First-principles data

| Crystal | Symmetry | Method | Remark | Energy of mixing ΔE<sub>mix</sub> (reference states: ZnO and CuO, both in space group Fm-3m) [meV atom⁻¹] |
|---|---|---|---|---|
| ZnCu3O4 | Pm-3m | LDA+U | doubtful: it includes the strain energy of another functional's geometry | -0.991 |